1. α-tellurium(IV) oxide (space group P4_12_12, no. 92), -1.2% uniaxial strain parallel to [110]: DFT (PBEsol) unit-cell edge length a 4.785 Å, c lattice constant 7.467 Å, volumetric mass density 6.199 g/cm3, longest center-to-vertex distance in the O coordination polyhedron 2.130 Å, mean transverse normal strain 0.003 % [measured: unstrained TeO2 (paratellurite, P41212): density 5.99 g/cm³ (298 K); unstrained TeO2 (paratellurite, tetragonal, P41212): a = 4.81, c = 7.613 Å]
2. tetragonal indium lithium oxide (InLiO) (space group P4_222, no. 93), at p = 2 GPa: DFT (PBE) cell volume per atom 16.6 Å3/atom
3. germanium(II) selenide, free-standing 2D crystal, uniaxial strain of +0.8% parallel to the shortest primitive vector: WC theoretical band gap 0.89 eV
4. orthorhombic Ti4SiC (space group Imma, no. 74): PET-OMAD-S (machine-learned potential) (remark: without LO-TO splitting) highest phonon wavenumber at q = 0 (without LO–TO splitting) 606 cm^-1
5. IrPtGe2 (space group Pmn21), at 3 GPa: TPSS near-Fermi-level density of states (DOS, window half-width ≈ 0.2 eV) 0.144 states/eV per atom
6. tetragonal TeMoO6 (space group P4mm, no. 99): DFT (PBEsol) (remark: doubtful) cell volume per atom 13.7 Å3/atom
7. VF2 (space group P42/mnm), +0.5% biaxial strain in the (001) plane: MACE-MPA-0 (machine-learned potential) softest optical mode frequency at q = 0 (negative if unstable) 72.21 cm^-1
8. rhombohedral CoCu intermetallic (space group R-3m, no. 166): SevenNet-0 (machine-learned potential) incompressibility 152 GPa
9. trigonal TaWS2Se2 (space group P3m1, no. 156), biaxially strained by -2.4% in the (0001) plane: PBE+D3(BJ) ε_⊥ (normal to the (0001) plane) 0.687 %
10. hexagonal Al2NP (space group P-6m2, no. 187): TASK average electron effective mass 0.23 m0
11. orthorhombic GeS (space group Pnma), +3.6% biaxial strain in the (100) plane: DFT (LDA) theoretical band gap 0.86 eV [measured: unstrained GeS (Pnma): band gap 1.6 eV]
12. tetragonal Tl2SbBi (space group P4/mmm, no. 123), -1% uniaxial strain parallel to [001]: DFT (PBEsol) unit-cell edge length a 4.752 Å, c lattice constant 5.127 Å, volumetric mass density 10.61 g/cm3, ⟨d_NN⟩ 3.360 Å, minimum first-shell coordination distance d_min of Tl 3.360 Å, longest center-to-vertex distance in the Tl coordination polyhedron 3.495 Å